| formula | space group | system | theory | result |
|---|---|---|---|---|
| HfCo2Ga | Fm-3m | -3% uniaxial strain along [111] | PBEsol+DMFT | largest lasting magnetic moment of any d shell in the paramagnetic regime 0.384 μ_B; largest unscreened (instantaneous) d-shell local moment 1.427 μ_B; quasiparticle mass renormalisation 1.747 |
| NiCr | Pmma, No. 51 | - | PBEsol+DMFT | largest lasting magnetic moment of any d shell in the paramagnetic regime 0.369 μ_B; largest unscreened (instantaneous) d-shell local moment 2.054 μ_B; quasiparticle mass renormalisation 1.455 |
| FeTaO4 | I-4m2, No. 119 | biaxially strained by -3.6% in the (001) plane | PBEsol+DMFT | largest lasting magnetic moment of any d shell in the paramagnetic regime 4.700 μ_B; largest unscreened (instantaneous) d-shell local moment 4.728 μ_B |
| Fe2Pd4CuPt | Cmmm, No. 65 | under 8 GPa pressure | PBEsol+DMFT | largest lasting magnetic moment of any d shell in the paramagnetic regime 2.953 μ_B; largest unscreened (instantaneous) d-shell local moment 3.064 μ_B |
| VCrPt4 | Pmmm, No. 47 | -1.5% [010] uniaxial strain | PBEsol+DMFT | largest lasting magnetic moment of any d shell in the paramagnetic regime 2.551 μ_B; largest unscreened (instantaneous) d-shell local moment 3.122 μ_B |
| Ti2CN | I41/amd, No. 141 | - | PBEsol+DMFT | largest lasting magnetic moment of any d shell in the paramagnetic regime 0.012 μ_B; largest unscreened (instantaneous) d-shell local moment 1.472 μ_B; quasiparticle mass renormalisation 1.114 |
| ScCoAl2 | P4/mmm | - | PBEsol+DMFT | largest lasting magnetic moment of any d shell in the paramagnetic regime 0.388 μ_B; largest unscreened (instantaneous) d-shell local moment 1.491 μ_B; quasiparticle mass renormalisation 1.386 |
| V3Ru | Immm, No. 71 | - | PBEsol+DMFT | largest lasting magnetic moment of any d shell in the paramagnetic regime 0.167 μ_B; largest unscreened (instantaneous) d-shell local moment 1.867 μ_B; quasiparticle mass renormalisation 1.249 |